Calculated properties

| compound | system | theory | remark | segregation energy from the same sort of site in bulk TiSi2 (negative if bound) (most stable site) [eV] |
|---|---|---|---|---|
| Si substituting for Ti at the (101) twin boundary in C54 TiSi2 | 1.24 solutes/nm², a < b < c setting | RPBE | not checked against measurements | -0.52 |